Task: estimate the harmonic transition-state theory on rev-vdW-DF2 result for the reaction Rh(Me-amd)(CO)2* → Rh(Me-amd)(CO)* + CO* on Rh(111) precovered with 11.4 Al per nm² (1.57 nm² cell, Me-amd: N,N'-dimethylacetamidinate) (remark: this method missed its lab check on clean surfaces' barriers; the layer has a lower arrangement that the search missed; the barrier may be far too high, as the path may not begin at the reactant's lowest pose; the surface itself rearranges; the search may have missed a lower arrangement of the layer; only an estimate, as no saddle converged; may be too fast, as any rise to the separated fragments isn't counted).
Answer: log10 γ at 300 °C, γ = reaction probability per gas-surface collision 0.0